With r²SCAN, we obtain for Ti₂NbAg₄Au₂In (space group P4/mmm) a net magnetization of 0.00 μB per atom. With r²SCAN, we obtain for LiCu₂Sb (space group I4/mmm) a net magnetization of 0.00 μB per atom. Calculations on CdInTeI (space group R3m) with r²SCAN+rVV10 yield a net magnetization of 0.00 μB per atom. Calculations on Ca₂Bi₂Te₅ (space group P3̄m1) with r²SCAN+rVV10 yield a net magnetization of 0.00 μB per atom. With r²SCAN+rVV10, we obtain for Cd₂ZnBeS₄ (space group I4̄) a net magnetization of 0.00 μB per atom. Calculations on Mg₄Hg₂CdGa (space group I4/mcm) with r²SCAN yield a net magnetization of 0.00 μB per atom. Calculations on Ta₃NbV₆Ge₂ (space group P3m1) with r²SCAN yield a net magnetization of 0.00 μB per atom. Calculations on La₃Ag₃Bi₄ (space group I4̄3d) with r²SCAN+rVV10 yield a net magnetization of 0.00 μB per atom.